Within rev-vdW-DF2//r2SCAN+rVV10, the removal of one surface atom as SiH(g) on Si(110) whose top-layer Si atoms each carry one H (1.25 nm² surface cell) (remark: not checked against measurements; an upper bound) is found to have an E_rem, lowest value among the sites found, any ligands sourced from the surface of 5.85 eV.
Within RPBE//r2SCAN+rVV10, the removal of one surface atom as GeO(g) on O-modified H:Si0.5Ge0.5(100)-(2×1) (19.6 O adsorbed per nm², initially one H per dimer atom) (1.23 nm² surface cell) (remark: not checked against measurements; a rebuilt layer, which a real surface needn't reach; an upper bound; one random arrangement of the alloy) is found to have an E_rem, lowest value among the sites found, any ligands sourced from the surface of 1.39 eV.